r2SCAN+D4 predicts that ZnSbO₂Cl (space group No. 99) has a volume of 17.1 Å³/atom.
r2SCAN predicts that HAsO₂ (space group No. 45) has a formation energy of -1.15 eV/atom.
HSE06 predicts that Na4CO4 (space group P-1) has a theoretical band gap of 4.92 eV.
r2SCAN, with faces that a learned potential relaxed and DFT didn't gives hexagonal La₂O₃ (face: (0 0 1)) a formation energy of a 5 nm particle, from slabs that a learned potential relaxed and DFT didn't of -3.543 eV per atom.
LDA gives Al₂YLuO₆ (space group No. 31) a density of 7.07 g/cm³.
Experiment gives MgKF3 (Pm-3m) a bulk modulus of 75 GPa (cubic perovskite, adiabatic). PBEsol, Reuss's bound at 300 K gives perovskite MgKF₃ (space group No. 221) a Reuss bulk modulus at 300 K by PBEsol of 66 GPa.
r2SCAN predicts that Cu₂Ni₂Co (space group No. 166) has a volume of 10.9 Å³/atom.
vdW-DF-cx gives PdS6Br2 (space group P21/c) a net magnetic moment of 0.00 μB/atom.
PBEsol predicts that MgZn2CdSe4 on Ga3InAs4 at +0.8% strain, cation first has a size of the barrier's strain of 0.144 %.
drift-diffusion with capture rates from HSE06-corrected PBE levels and PBE couplings gives the Se–Ga complex in the 8 µm Si layer doped at 2×10¹⁴ cm⁻³ a log10 of the dark current of -19.4 A/cm².
r2SCAN gives Ir₃Ge₇(3 2 1) surface (space group No. 229) a work function of 4.63 eV.
PBEsol gives the Ga₂AsSb model an energy above the binaries of 31.5 meV per atom.